{"compound": "Cd₂Zn₃Se₅ (100) surface", "space_group": "I4̄m2, no. 119", "system": "thickness t = 8.2 Å", "method": "GAM", "electron affinity (EA) [eV]": 3.98}
{"compound": "RhCo", "space_group": "P4/mmm", "method": "DFT (PBEsol)", "elastic stiffness constant C12 [GPa]": 84.79, "elastic stiffness constant C13 [GPa]": 170.5, "elastic stiffness constant C33 [GPa]": 329.4, "elastic stiffness constant C44 [GPa]": 182.9, "maximum spin magnetic moment on a single atom [μ_B]": 1.305, "Poisson's ratio (Hill)": 0.252}
{"compound": "SnPbGe5Se5Te2", "space_group": "Imm2", "method": "PET-MAD-S 1.6 (machine-learned potential)", "frequency of the highest optical mode at Γ in the computed cell [cm⁻¹]": 203.9}
{"compound": "D011 NiAl₃", "system": "Pd replacing Ni, 1 in every 8 substituted", "method": "DFT (PBEsol)", "average DOS within approximately ±0.4 eV of the Fermi level [states/eV per atom]": 0.292}
{"compound": "RbNpCuS₃", "space_group": "Cmcm, no. 63", "method": "r2SCAN meta-GGA", "maximum spin magnetic moment on a single atom [μ_B]": 3.168}
{"compound": "Hf₄NbN₅ (001) surface", "space_group": "I4/m, no. 87", "system": "thickness t = 4.5 Å", "method": "DFT (PBEsol)", "remark": "doubtful", "average DOS within approximately ±0.2 eV of the Fermi level [states/eV per atom]": 0.432}
{"compound": "LiLa₂AuO₂Se₂", "space_group": "P4̄m2, no. 115", "system": "neutral Au vacancy defect, 32-atom host supercell, chemical potentials taken from the elemental phases", "method": "DFT (PBEsol)", "formation energy E_f [eV]": 0.27}
{"compound": "Ruddlesden-Popper Sr₂TiO₄", "space_group": "I4/mmm, no. 139", "system": "Na replacing Sr, 1 in every 10 substituted", "method": "r2SCAN meta-GGA", "cell length a [Å]": 3.892, "unit-cell parameter c [Å]": 12.52, "doped-site bond distance d_avg, averaged over the 9 nearest neighbours [Å]": 2.734, "volumetric strain based on volume per atom [%]": -0.341}